1. Al3Sc in Pm-3m, free-standing 0.61 nm thick (100) film, 3 atomic layers, both faces Al-terminated, with 6 N atoms/nm² adsorbed in an ordered layer on the top face: RPBE on rescaled r2SCAN geometries density of states at the Fermi energy per conductor atom 0.436 states/(eV atom)
2. TaN in #187, randomly distributed substitutional H on N sites, c = 2.9/100 per lattice site, or 6% relative to N sites only: r2SCAN on PBEsol geometries density of states at the Fermi level 0.22 states/(eV atom)
3. TiSi2 in #70, H atoms randomly occupying interstitial sites, N_defects/N_sites = 2.9/100: LDA on PBEsol geometries density of states at the Fermi level 0.35 states/(eV atom)
4. CoSi2 in #225, freestanding 1.24 nm (100) film, 9-atomic-layer slab, Si termination on both surfaces, ordered H overlayer adsorbed on the upper one at a coverage of 7.1 atoms/nm²: RPBE on rescaled r2SCAN geometries density of states at the Fermi energy per conductor atom 0.420 states/(eV atom)
5. RuAl in #221, freestanding 2.32 nm (110) film, thickness of 11 atomic planes: r2SCAN meta-GGA (remark: magnetic here, unlike the bulk, perhaps spuriously; functionals differ widely on its moments) density of states at the Fermi level 0.776 states/(eV atom)
6. Pd2Si in #189, suspended 0.96 nm diameter [0001]-oriented nanowire, Pd12Si6 per period, 18 atoms in total: PBEsol + non-self-consistent spin-orbit coupling on rescaled r2SCAN geometries density of states at the Fermi level 0.369 states/(eV atom)
7. CoSi in #198, freestanding 1.1 nm (100) film, 20 atomic layers thick, both Co/Si surface layers 1.32 Å above the subsurface Co/Si layer as cut: r2SCAN meta-GGA (remark: magnetic here, unlike the bulk, perhaps spuriously; functionals differ widely on its moments) density of states at the Fermi level 0.283 states/(eV atom)
8. W in #229, randomly distributed substitutional Si on W sites, N_defects/N_sites = 3.0/100: LDA on PBEsol geometries density of states at the Fermi level 0.44 states/(eV atom)
9. WSi2 in #139, freestanding 1.36 nm (110) film, thickness of 6 atomic planes: r2SCAN meta-GGA density of states at the Fermi level 0.470 states/(eV atom)
10. TiAl in #123, suspended 0.95 nm diameter [001]-oriented nanowire, indices of the four-atom cell, 18 atoms per repeat, as Al9Ti9: r2SCAN meta-GGA (remark: magnetic here, unlike the bulk, perhaps spuriously; a lower magnetic state may have been missed) density of states at the Fermi level 0.395 states/(eV atom)
11. MoSi2 in #139, freestanding 1.13 nm (110) film, thickness of 5 atomic planes: r2SCAN meta-GGA density of states at the Fermi level 0.266 states/(eV atom)
12. Cu in #225, N atoms randomly occupying interstitial sites, N_defects/N_sites = 12.0/100: GGA-PBEsol density of states at the Fermi level 0.33 states/(eV atom)